First-principles data

According to DFT (PBE), CrFeO3 (R-3) (-2.4% uniaxial strain along [0001]) has an average Poisson strain of 0.686 %.

At the PBE+D3(BJ) level, ZrSnS2Se2 (P3m1, No. 156) (uniaxial [1-100] strain of -1%) shows an average Poisson strain of 0.230 %.

According to DFT (PBEsol), hexagonal WN (P-6m2, No. 187) (uniaxial [1-100] strain of -1%) has an average Poisson strain of 0.255 %.

According to DFT (PBE), Fe2O3 (R-3c, No. 167) (uniaxial [11-20] strain of +1%) has an average Poisson strain of -0.473 %.

At the DFT (PBEsol) level, D022 TaAl3 (uniaxial [110] strain of -2%) shows an average Poisson strain of 0.275 %.

According to DFT (PBEsol), Sc4AlN5 (R-3m) (-2.4% uniaxial strain along [0001]) has an average Poisson strain of 0.467 %.

According to DFT (PBE), hexagonal MnNiGe (P63/mmc, No. 194) (uniaxial [1-100] strain of +3%) has an average Poisson strain of -0.864 %.

According to DFT (PBEsol), Cd2Zn2S3Se (P3m1, No. 156) (uniaxial [0001] strain of +1%) has an average Poisson strain of -0.325 %.

According to DFT (PBEsol), MgZnSe2 (P3m1) (+1.5% uniaxial strain along [0001]) has an average Poisson strain of -0.426 %.

At the DFT (PBEsol) level, ordered Ge0.2Si0.8C (I-4m2, No. 119) (uniaxial [110] strain of -2.4%) shows an average Poisson strain of 0.665 %.

At the DFT (PBEsol) level, SrCaVO4 (I4mm, No. 107) (uniaxial [001] strain of -2.4%) shows an average Poisson strain of 0.717 %.

According to DFT (PBEsol), NaLaMn2O6 (P4/mmm, No. 123) (uniaxial [110] strain of -1.6%) (remark: not the ground state) has an average Poisson strain of 0.440 %.

At the DFT (PBE) level, EuNi2Ge2 (I4/mmm, No. 139) (uniaxial [110] strain of -1%) shows an average Poisson strain of 0.346 %.

According to DFT (r2SCAN), HfTiZr2O8 (I-42m, No. 121) (uniaxial [001] strain of +1.5%) has an average Poisson strain of -0.250 %.

According to DFT (PBEsol), TaAl5 (R-3c, No. 167) (uniaxial [0001] strain of +0.75%) has an average Poisson strain of -0.183 %.

At the DFT (PBEsol) level, Pt3Ni3Sn2 (P-4m2, No. 115) (uniaxial [110] strain of -0.8%) shows an average Poisson strain of 0.256 %.

According to DFT (PBEsol), InGaSb2 (P3m1) (-2% uniaxial strain along [11-20]) has an average Poisson strain of 0.508 %.

At the DFT (PBEsol) level, Ti4C3 (R3m) (+2% uniaxial strain along [0001]) shows an average Poisson strain of -0.276 %.

According to DFT-LDA, Pt2CuAl (P4/mmm, No. 123) (uniaxial [110] strain of +1.5%) (remark: doubtful) has an average Poisson strain of -0.481 %.

According to rev-vdW-DF2, Mo2SeTe3 (P3m1) (-2% uniaxial strain along [0001]) has an average Poisson strain of 0.173 %.

According to DFT (PBEsol), tetragonal ZrO2 (uniaxial [110] strain of +1%) has an average Poisson strain of -0.194 %.

At the DFT (PBE) level, In3GaAl2N6 (P3m1) (+0.8% uniaxial strain along [11-20]) shows an average Poisson strain of -0.214 %.

According to DFT (PBEsol), ordered Mg0.5Zn0.5O (P3m1, No. 156) (uniaxial [11-20] strain of +1.5%) has an average Poisson strain of -0.570 %.

According to DFT (PBE), Co2Ag2AlAs (P3m1, No. 156) (uniaxial [0001] strain of +4.5%) has an average Poisson strain of -1.071 %.

At the DFT (r2SCAN) level, Hf6CN5 (P-3m1, No. 164) (uniaxial [1-100] strain of -1%) shows an average Poisson strain of 0.267 %.

At the DFT (PBEsol) level, LuF3 (P-3c1, No. 165) (uniaxial [0001] strain of +3.6%) shows an average Poisson strain of -0.954 %.

At the DFT (PBE) level, rutile TiO2 (uniaxial [001] strain of +2.4%) shows an average Poisson strain of -0.824 %.

At the DFT (r2SCAN) level, PbZnSnSe4 (I-4, No. 82) (uniaxial [001] strain of +2%) shows an average Poisson strain of -0.495 %.

At the PBE+D3(BJ) level, VSn3S4Se4 (P-3m1) (-3% uniaxial strain along [1-100]) shows an average Poisson strain of 0.971 %.

According to rev-vdW-DF2, BN (P-6m2, No. 187) (uniaxial [11-20] strain of +1.5%) has an average Poisson strain of -0.156 %.

According to DFT (PBEsol), IrAl2 (P4/mmm) (+0.5% uniaxial strain along [110]) has an average Poisson strain of -0.177 %.

According to DFT (PBE), Mn2CuAuIn8 (P422) (-2% uniaxial strain along [110]) has an average Poisson strain of 0.648 %.